compound & symmetry & system & theory & DOS near E$_F$ (about ±0.2 eV) [states/eV per atom] \\
\hline
PtB & I41/amd & on the lattice of NiB & r2SCAN & 0.261 \\
Ge1 Ni6 Si2 & P$\bar{6}$ & lattice fixed to that of Pd$_6$GeSi$_2$ & HSE06 & 0.259 \\